Calculated properties

When platinum interstitial migration in ZrSiO4 [I41/amd] (path: the lowest for long-range travel along one line, charge 0) is calculated with r2SCAN (remark: not checked against measurements), the migration barrier E_m is 0.76 eV. When tantalum interstitial migration in HfB2 [P6/mmm] is calculated with optB86b-vdW on r²SCAN geometries (remark: not checked against measurements; a lower path may be missing), the migration barrier within the (001) plane is 1.73 eV, the upper bound on the barrier to 3D long-range migration, E_m is 2.29 eV and the activation energy for migration as a true interstitial, with no stop on a host atom's site is 2.10 eV. We ran r2SCAN on Ge migration by the interstitial mechanism in TaB2 [P6/mmm] (remark: not checked against measurements; the ideal crystal is unstable in this method) and found that its migration barrier within the (001) plane is 3.03 eV, its upper bound on the barrier to 3D long-range migration, E_m is 3.99 eV, its highest saddle-point energy along the Ge diffusion path relative to bulk Ge is 12.89 eV, its energy cost of the true interstitial over the most stable form, where it replaces a host atom on its site is 3.38 eV and its activation energy for migration as a true interstitial, with no stop on a host atom's site is 0.49 eV. We ran r2SCAN on V migration by the interstitial mechanism in Mo2C [Pbcn] (axes a < c < b) (remark: not checked against measurements) and found that its energy barrier for migration parallel to [001] is 1.03 eV, its 3D migration barrier is 1.53 eV and its highest saddle-point energy along the V diffusion path relative to bulk V is 4.99 eV. We ran PBEsol on the zirconium–vacancy pair moving on the tantalum sublattice in rock-salt TaC [Fm-3m] (path: the lowest for long-range travel) (remark: not checked against measurements) and found that its migration barrier E_m is 5.63 eV. We ran PBEsol on r²SCAN geometries on Cd migration by the interstitial mechanism in Nb2N [P-31m] (remark: not checked against measurements) and found that its migration barrier within the (001) plane is 1.39 eV, its upper bound on the barrier to 3D long-range migration, E_m is 3.13 eV and its highest saddle-point energy along the Cd diffusion path relative to bulk Cd is 8.81 eV. When diffusion of the interstitial O along the coincidence interface of Si-terminated NiSi2(111) with Ti-terminated TiN(111) (surface cell ratio 7:12, misorientation 10.9°, ε1 = -2.8% and ε2 = -2.8% in TiN) is calculated with RPBE (remark: the same calculation in r2SCAN missed its lab check; an idealized interface), the barrier height for diffusive migration along [-101] is 1.12 eV, the barrier height for diffusive migration along [1-21] is 1.12 eV, the excess migration barrier over bulk for the easiest direction is 0.28 eV and the migration barrier in the easiest direction minus the bulk's, plus the segregation energy is -1.49 eV. We ran r2SCAN on niobium interstitial migration in Ti2CN [I41/amd] (alloy with ordered site occupancies) (remark: not checked against measurements) and found that its energy barrier for migration parallel to [010] is 1.71 eV, its 3D migration barrier is 2.34 eV, its highest saddle-point energy along the Nb diffusion path relative to bulk Nb is 10.96 eV, its energy cost of the true interstitial over the most stable form, where it replaces a host atom on its site is 1.19 eV and its activation energy for migration as a true interstitial, with no stop on a host atom's site is 1.15 eV. When antimony diffusing by the vacancy mechanism in TiTaN2 [I41/amd] (ordered-alloy cell, substitutional defect at N as a complex with a N monovacancy) is calculated with PBEsol on r²SCAN geometries (remark: not checked against measurements; activation energies built on it missed their lab check), the 3D migration barrier is 2.78 eV and the energy of the highest solute–vacancy exchange transition state above the lowest-energy solute–vacancy pair is 1.74 eV. We ran RPBE on diffusion of the pair of substitutional P and a vacancy on Ti sites along the (113) twin boundary in C54 TiSi2 (with a the shortest axis and c the longest) (remark: not checked against measurements; a lower path may exist) and found that its barrier height for diffusive migration along [1-10] is 3.60 eV. We ran optB86b-vdW on r²SCAN geometries on zinc diffusing by the vacancy mechanism in VN [P-6m2] (replacing nitrogen, with a nitrogen-site vacancy as its partner) (remark: not checked against measurements; an upper bound; a structure wasn't relaxed in its final electronic state; activation energies built on it missed their lab check) and found that its migration barrier within the (001) plane is 2.76 eV, its upper bound on the barrier to 3D long-range migration, E_m is 4.14 eV and its energy of the highest solute–vacancy exchange transition state above the lowest-energy solute–vacancy pair is 0.37 eV. When Ir migration by the vacancy mechanism in Ag [Fm-3m] (on Ag's site, paired with a vacancy of Ag) is calculated with PBEsol on r²SCAN geometries (remark: not checked against measurements), the 3D migration barrier is 1.53 eV, the energy of the highest solute–vacancy exchange transition state above the lowest-energy solute–vacancy pair is 1.53 eV and the binding energy of the solute–vacancy pair (positive values mean binding) is 0.03 eV. When cobalt diffusing by the vacancy mechanism in CuAl2 [I4/mcm] (begun from Co on an Al site and an Al vacancy, lowest pair configuration with Co relocated to an Cu site) is calculated with RPBE on r²SCAN geometries (remark: not checked against measurements; activation energies built on it missed their lab check), the 3D migration barrier is 1.14 eV and the energy of the highest solute–vacancy exchange transition state above the lowest-energy solute–vacancy pair is 1.14 eV. When palladium diffusing by the vacancy mechanism in NbSi2 [P6222] (replacing niobium, with a niobium-site vacancy as its partner) is calculated with r2SCAN (remark: not checked against measurements; an upper bound; activation energies built on it missed their lab check), the energy barrier for migration parallel to [001] is 4.79 eV, the upper bound on the barrier to 3D long-range migration, E_m is 5.03 eV and the energy of the highest solute–vacancy exchange transition state above the lowest-energy solute–vacancy pair is 3.55 eV. When iron diffusing by the vacancy mechanism in WC [P-6m2] (replacing tungsten, with a tungsten-site vacancy as its partner) is calculated with PBEsol on r²SCAN geometries (remark: not checked against measurements; activation energies built on it missed their lab check), the migration barrier within the (001) plane is 3.65 eV, the upper bound on the barrier to 3D long-range migration, E_m is 4.09 eV and the energy of the highest solute–vacancy exchange transition state above the lowest-energy solute–vacancy pair is 2.71 eV. We ran r2SCAN on diffusion of the O interstitial or interstitialcy in bulk WC-type TaN (remark: not checked against measurements) and found that its migration activation energy is 4.25 eV. When Sb migration by the interstitial mechanism in TiAlN2 [I41/amd] (an ordered alloy) is calculated with PBEsol on r²SCAN geometries (remark: not checked against measurements), the energy barrier for migration parallel to [100] is 2.61 eV, the migration barrier within the (001) plane is 2.68 eV, the 3D migration barrier is 2.98 eV, the highest saddle-point energy along the Sb diffusion path relative to bulk Sb is 16.50 eV, the energy cost of the true interstitial over the most stable form, where it replaces a host atom on its site is 1.61 eV and the activation energy for migration as a true interstitial, with no stop on a host atom's site is 1.01 eV. We ran optB86b-vdW on r²SCAN geometries on Os migration by the vacancy mechanism in Ti5Si3 [P63/mcm] (on Ti's site, paired with a vacancy of Ti) (remark: not checked against measurements; activation energies built on it missed their lab check) and found that its energy barrier for migration parallel to [001] is 3.09 eV, its upper bound on the barrier to 3D long-range migration, E_m is 3.66 eV and its energy of the highest solute–vacancy exchange transition state above the lowest-energy solute–vacancy pair is 3.09 eV. We ran PBEsol on r²SCAN geometries on Ga migration by the interstitial mechanism in Ta2C [P-3m1] (remark: not checked against measurements) and found that its migration barrier within the (001) plane is 3.66 eV, its upper bound on the barrier to 3D long-range migration, E_m is 4.14 eV and its highest saddle-point energy along the Ga diffusion path relative to bulk Ga is 8.15 eV. We ran r2SCAN on silver interstitial migration in rutile GeO2 (path: the lowest for long-range travel along one line, charge +1) (remark: not checked against measurements) and found that its migration barrier E_m is 0.19 eV. When germanium interstitial migration in Ta2N [P-31m] is calculated with PBEsol on r²SCAN geometries (remark: not checked against measurements; a lower, disordered structure isn't counted), the migration barrier within the (001) plane is 1.75 eV, the 3D migration barrier is 2.46 eV, the highest saddle-point energy along the Ge diffusion path relative to bulk Ge is 6.95 eV, the energy cost of the true interstitial over the most stable form, where it replaces a host atom on its site is 0.42 eV and the activation energy for migration as a true interstitial, with no stop on a host atom's site is 1.33 eV. When potassium diffusing by the vacancy mechanism in CoSi2 [Fm-3m] (replacing silicon, with a silicon-site vacancy as its partner) is calculated with r2SCAN (remark: not checked against measurements; an upper bound; activation energies built on it missed their lab check), the 3D migration barrier is 3.58 eV. When helium interstitial migration in c-BAs (path: the lowest for long-range travel, charge 0) is calculated with r2SCAN (remark: not checked against measurements), the migration barrier E_m is 1.27 eV, the activation volume for migration (positive when the barrier increases with pressure) is 2.2 Å^3, the rate of change of the diffusion barrier with equibiaxial tensile strain in the (001) plane is -30 meV/%, the (∂E_m/∂ε)_min over orientations, uniaxial stress along [110], tension positive is -49 meV/% and the highest change in migration barrier per unit tensile strain over all orientations, uniaxial stress along [110] is 19 meV/%. We ran r2SCAN on diffusion of the pair of substitutional Cu and a vacancy on Ru sites along the Σ7 (321)[-111] symmetric tilt grain boundary in CsCl-type RuAl (remark: not checked against measurements) and found that its barrier height for diffusive migration along [-111] is 2.98 eV, its barrier height for diffusive migration along [1-45] is 2.98 eV, its excess migration barrier over bulk for the easiest direction is 0.71 eV and its migration barrier in the easiest direction minus the bulk's, plus the segregation energy is -0.72 eV. When migration of H interstitials along the (101) twin boundary in NiSi with the MnP structure is calculated with RPBE (remark: not checked against measurements; some host atoms leave their sites in the lowest form), the barrier height for diffusive migration along [010] is 0.69 eV, the barrier height for diffusive migration along [-101] is 0.82 eV, the excess migration barrier over bulk for the easiest direction is 0.43 eV and the migration barrier in the easiest direction minus the bulk's, plus the segregation energy is -0.25 eV. We ran PBEsol on r²SCAN geometries on molybdenum diffusing by the vacancy mechanism in RhAl [Pm-3m] (replacing aluminum, with an aluminum-site vacancy as its partner) (remark: not checked against measurements; activation energies built on it missed their lab check) and found that its 3D migration barrier is 3.08 eV and its energy of the highest solute–vacancy exchange transition state above the lowest-energy solute–vacancy pair is 3.08 eV. We ran PBEsol on the scandium–vacancy pair moving on the gallium sublattice in GaAs (path: the lowest for long-range travel, charge -3) and found that its migration barrier E_m is 1.74 eV. We ran RPBE on r²SCAN geometries on hafnium diffusing by the vacancy mechanism in ZrC [Fm-3m] (replacing zirconium, with a zirconium-site vacancy as its partner) (remark: not checked against measurements; a lower resting form isn't counted; a lower path may be missing; activation energies built on it missed their lab check) and found that its 3D migration barrier is 4.77 eV and its energy of the highest solute–vacancy exchange transition state above the lowest-energy solute–vacancy pair is 4.77 eV. We ran r2SCAN on Be migration by the vacancy mechanism in ScAl [Pm-3m] (on Al's site, paired with a vacancy of Al) (remark: not checked against measurements; the whole cell distorts, so it may depend on the cell's size; an upper bound; activation energies built on it missed their lab check) and found that its 3D migration barrier is 2.75 eV and its energy of the highest solute–vacancy exchange transition state above the lowest-energy solute–vacancy pair is 2.56 eV. When diffusion of the pair of substitutional Ru and a vacancy on Ni sites in bulk CsCl-type NiAl is calculated with PBEsol (remark: not checked against measurements), the migration activation energy is 3.40 eV. When antimony diffusing by the vacancy mechanism in TiC [Fm-3m] (replacing carbon, with a carbon-site vacancy as its partner) is calculated with RPBE on r²SCAN geometries (remark: not checked against measurements; activation energies built on it missed their lab check), the 3D migration barrier is 2.67 eV and the energy of the highest solute–vacancy exchange transition state above the lowest-energy solute–vacancy pair is 1.73 eV. When silicon diffusing by the vacancy mechanism in Au [Fm-3m] (replacing gold, with a gold-site vacancy as its partner) is calculated with PBEsol on r²SCAN geometries (remark: not checked against measurements; too small to resolve in some methods), the 3D migration barrier is -0.01 eV.